| formula | space group | expt. | functional | formation energy per atom [eV atom⁻¹] |
|---|---|---|---|---|
| ZnFeGaO<sub>4</sub> (zinc iron gallium oxide) | Imma | - | r²SCAN+U | -1.90 |
| NaMnSe<sub>2</sub>O<sub>8</sub> | C2/m | - | DFT (r2SCAN) | -1.18 |
| BaUO<sub>4</sub> (barium monouranate) | Pbcm | formation enthalpy -1988.2 kJ/mol (298 K) | DFT (r2SCAN) | -3.44 |
| Li<sub>2</sub>BeCl<sub>4</sub> (lithium beryllium chloride) | Pnma | Li2BeCl4 (phase not stated): formation enthalpy -1320 kJ/mol (298 K) | DFT (r2SCAN) | -1.90 |
| Ga<sub>2</sub>Se<sub>3</sub> (gallium sesquiselenide) | I4<sub>1</sub>md | Ga2Se3 (phase not stated): formation enthalpy -405.85 kJ/mol, or -0.84127 eV/atom (298 K) | r²SCAN+rVV10 | -0.67 |
| Sn<sub>2</sub>P<sub>2</sub>S<sub>6</sub> (tin hexathiohypodiphosphate) | P2<sub>1</sub>/c | - | DFT (r2SCAN) | -0.41 |
| Tl<sub>2</sub>CO<sub>3</sub> (dithallium carbonate) | C2/m | formation enthalpy -700 kJ/mol (298 K) | r²SCAN+rVV10 | -1.24 |
| La<sub>3</sub>ScO<sub>6</sub> (lanthanum scandium oxide) | Cmc2<sub>1</sub> | - | DFT (r2SCAN) | -3.70 |